Computed values

r2SCAN run on bare MgO(100) modified by 2:1 F-for-O replacement (11.4/nm²), recoil ejection of MgF from the surface, MgF with its shared ligands kicked outward normal to the surface, its Mg bonded to 4 surface F atoms and its F atoms making 1 bonds to surface Mg, Mg 0.45 Å under the uppermost atom, 1.41 nm², 0 K finished: ⟨d(Mg-F)⟩ to the surface before the kick = 1.96 Å, interatomic distance in the F–Mg bond to the surface before momentum transfer = 1.87 Å, Mg-F bond length within the group before the kick = 1.86 Å, net charge of the group from Bader analysis before the impulse = 0.86 e, Bader partial charge on the recoil magnesium atom before it is kicked = 1.71 e, mean partial charge from Bader analysis on the fluorine attached to it before momentum transfer = -0.87 e